r2SCAN+rVV10 run on Te2 Tm5 Zn2 (space group Cmce, #64), (100) slab finished: E_surf = 0.63 J/m2
Boltzmann equation in PET-MAD, on a structure that the potential relaxed and DFT didn't run on Ge2Se3 (space group R-3m), temperature: 300, grain: 20 finished: mean relative phonon linewidth at 300 K (BTE, machine-learning potential) = 2.26 %, MLIP-BTE fraction of phonon thermal conductivity arising from intermode tunneling at 300 K = 4.07 %, MLIP-BTE ratio of four-phonon to total scattering for heat-conducting modes at T = 300 K = 6.9 %, phonon MFP at 50% of cumulative κ_L at 300 K from the Boltzmann transport equation with an MLIP = 13.7 nm